| Formula | Space group | Functional | Density of states within about 0.2 eV of the Fermi level [states/eV per atom] |
|---|---|---|---|
| orthorhombic PtSi | Pnma | DFT-PBEsol | 0.225 |